Simulation summary

Formula; System; Method; Remark; Result
amorphous 3:2:1 indium-gallium-zinc oxide; "O atom (bonded to 1 In and 2 Ga; 2.94 Å from the defect) at an O vacancy (charge +2; the missing O was bonded to 4 In; nearest metals In at 2.4 Å, In at 2.4 Å, In at 2.6 Å, In at 2.7 Å and Ga at 3.3 Å)"; LAK on r²SCAN geometries; "such values missed their lab check; a learned potential made the glass; includes a lasting rearrangement of the glass"; ¹⁷O quadrupolar coupling constant C_Q 5.35 MHz
amorphous In-Ga-O with In:Ga = 1:5; "O atom (bonded to 3 Ga; to 2 Ga without the defect; 3.54 Å from the defect) at interstitial H (charge -1; as a hydroxyl; nearest metals Ga at 2.5 Å, Ga at 2.6 Å, Ga at 2.8 Å, Ga at 3.0 Å and Ga at 3.2 Å)"; r2SCAN; "such values missed their lab check; a learned potential made the glass; metals trap two of the electrons, and in HSE06 such forms are almost never as stable as charge +1; includes a lasting rearrangement of the glass"; "¹⁷O quadrupolar coupling constant C_Q 3.20 MHz; ηQ 0.76"
amorphous In-Zn oxide (In:Zn = 1:3); "O atom (bonded to 1 In and 3 Zn; to 1 In and 2 Zn without the defect; 2.85 Å from the defect) at an O vacancy (charge +2; the missing O was bonded to 4 Zn; nearest metals Zn at 2.2 Å, Zn at 2.4 Å, Zn at 2.5 Å, Zn at 2.8 Å and Zn at 3.5 Å)"; LAK on r²SCAN geometries; "such values missed their lab check; a learned potential made the glass"; ¹⁷O quadrupolar coupling constant C_Q 4.35 MHz
amorphous 3:1:2 indium-gallium-zinc oxide; "O atom (bonded to 3 In and 1 Zn; 3.34 Å from the defect) at an O vacancy with one H 3.6 Å away (charge -1; as H on metal; the missing O was bonded to 3 In and 1 Ga; the metals nearest to the vacant site are Zn at 1.5 Å, Ga at 1.6 Å, In at 2.5 Å, Zn at 2.8 Å and Zn at 3.5 Å)"; HSE06 on r²SCAN geometries; "such values missed their lab check; a learned potential made the glass; it may ionize in a larger cell; metals trap two of the electrons, and in HSE06 such forms are almost never as stable as charge +1"; ¹⁷O quadrupolar coupling constant C_Q -3.76 MHz
amorphous 1:3:6 indium-gallium-zinc oxide; "O atom (bonded to 1 In and 3 Zn; 3.34 Å from the defect) at interstitial H (charge -1; as a hydroxyl; nearest metals Ga at 2.5 Å, Zn at 2.7 Å, Ga at 2.8 Å, Zn at 2.9 Å and In at 2.9 Å)"; LAK on r²SCAN geometries; "such values missed their lab check; a learned potential made the glass; metals trap two of the electrons, and in HSE06 such forms are almost never as stable as charge +1; includes a lasting rearrangement of the glass"; ¹⁷O quadrupolar coupling constant C_Q -2.11 MHz
amorphous 2:1:3 indium-gallium-zinc oxide; "O atom (bonded to 2 In, 1 Ga and 1 Zn; 3.15 Å from the defect) at an O vacancy (charge +2; the missing O was bonded to 1 In, 1 Ga and 2 Zn; nearest metals Zn at 2.2 Å, Ga at 2.3 Å, Zn at 2.4 Å, In at 2.6 Å and Zn at 3.4 Å)"; LAK on r²SCAN geometries; "such values missed their lab check; a learned potential made the glass"; ¹⁷O quadrupolar coupling constant C_Q 2.67 MHz
amorphous In-Zn-O with In:Zn = 1:1; O atom (bonded to 3 In and 1 Zn at 1.93 to 2.62 Å), defect-free, quenched sample 7; r2SCAN; "such values missed their lab check; a learned potential made the glass"; "¹⁷O quadrupolar coupling constant C_Q -3.17 MHz; ηQ 0.71"
amorphous In-Zn-O with In:Zn = 5:1; "O atom (bonded to 3 In; 2.99 Å from the defect) at an O vacancy (charge 0; the missing O was bonded to 4 In; nearest metals In at 1.9 Å, In at 2.3 Å, In at 2.5 Å, In at 2.7 Å and Zn at 3.1 Å)"; LAK on r²SCAN geometries; "such values missed their lab check; a learned potential made the glass; it may ionize in a larger cell"; ¹⁷O quadrupolar coupling constant C_Q 3.01 MHz
amorphous 5:1:3 indium-gallium-zinc oxide; "O atom (bonded to 2 In and 1 Zn; to 2 In and 2 Zn without the defect; 3.09 Å from the defect) at an O vacancy (charge +2; the missing O was bonded to 2 In and 2 Zn; nearest metals In at 2.3 Å, In at 2.5 Å, Zn at 2.5 Å, Zn at 2.7 Å and Zn at 2.8 Å)"; LAK on r²SCAN geometries; "such values missed their lab check; a learned potential made the glass; includes a lasting rearrangement of the glass"; ¹⁷O quadrupolar coupling constant C_Q 3.83 MHz
amorphous phase of InGaZnO4 (270 K/ps quench); "O atom (bonded to 2 In and 1 Ga; to 2 In, 1 Ga and 1 Zn without the defect; 2.75 Å from the defect) at interstitial H (charge +1; as a hydroxyl; nearest metals Zn at 2.6 Å, In at 2.6 Å, In at 2.7 Å, Zn at 2.9 Å and Ga at 3.2 Å)"; LAK on r²SCAN geometries; "such values missed their lab check; a learned potential made the glass; includes a lasting rearrangement of the glass"; ¹⁷O quadrupolar coupling constant C_Q 4.57 MHz
amorphous Ga-Zn-O with Ga:Zn = 2:1; "O atom (bonded to 3 Ga; 3.73 Å from the defect) at an O vacancy holding two H (charge +2; as one H on metal and a hydroxyl; the missing O was bonded to 2 Ga and 1 Zn; nearest metals Zn at 1.7 Å, Ga at 1.8 Å, Ga at 3.1 Å, Ga at 3.3 Å and Ga at 3.3 Å)"; HSE06 on r²SCAN geometries; "such values missed their lab check; a learned potential made the glass; includes a lasting rearrangement of the glass"; ¹⁷O quadrupolar coupling constant C_Q 4.39 MHz
amorphous In-Ga-O with In:Ga = 1:2; "O atom (bonded to 2 In and 1 Ga; 3.23 Å from the defect) at an O vacancy (charge 0; the missing O was bonded to 2 In and 1 Ga; nearest metals In at 1.8 Å, Ga at 1.8 Å, In at 2.5 Å, Ga at 3.6 Å and Ga at 3.6 Å)"; r2SCAN; "such values missed their lab check; a learned potential made the glass"; "¹⁷O quadrupolar coupling constant C_Q 5.81 MHz; ηQ 0.48"
amorphous In-Ga-O with In:Ga = 2:1; O atom (bonded to 2 In and 1 Ga at 1.87 to 2.14 Å) (the higher in coupling of 2 such), defect-free, quenched sample 8; HSE06 on r²SCAN geometries; "such values missed their lab check; a learned potential made the glass"; ¹⁷O quadrupolar coupling constant C_Q 4.10 MHz
amorphous Ga-Zn-O with Ga:Zn = 1:1; O atom (bonded to 1 Ga and 3 Zn at 1.91 to 2.04 Å), defect-free, quenched sample 3; r2SCAN; "such values missed their lab check; a learned potential made the glass"; "¹⁷O quadrupolar coupling constant C_Q -1.98 MHz; ηQ 0.88"
amorphous In-Zn-O with In:Zn = 2:1; O atom (bonded to 3 In and 1 Zn at 1.98 to 2.34 Å), defect-free, quenched sample 3; HSE06 on r²SCAN geometries; "such values missed their lab check; a learned potential made the glass"; ¹⁷O quadrupolar coupling constant C_Q -2.07 MHz
amorphous Ga2O3; O atom (bonded to 3 Ga at 1.86 to 1.92 Å) (the lower in coupling of 2 such), defect-free, quenched sample 7; HSE06 on r²SCAN geometries; "such values missed their lab check; a learned potential made the glass"; ¹⁷O quadrupolar coupling constant C_Q 6.59 MHz